We ran DFT-r2SCAN on an O atom (bonded to 2 In, 1 Ga and 1 Zn; 2.66 Å from the defect) at interstitial H (charge +1; as a hydroxyl; nearest metals Zn at 2.4 Å, Zn at 2.4 Å, In at 2.6 Å, Zn at 2.7 Å and In at 2.9 Å) in a-InGaZnO4 cooled at a rate of 3 × 10¹² K/s (remark: not checked against measurements; a learned potential made the glass; without the cell's charged background, about 0.2 eV higher per unit of positive charge; with the core hole its sign may differ) and found that its O 1s XPS binding energy shift (initial-state approximation) referenced to the mean of all O sites in the defect-free film is 0.12 eV and its change in the atom's initial-state O 1s binding energy on introducing the defect is -0.05 eV.